Simulation summary

crystal; symmetry; method; density of states within about 0.4 eV of the Fermi energy [states/eV per atom]
AlMo3C2; P63/mmc, No. 194; DFT-r2SCAN; 0.710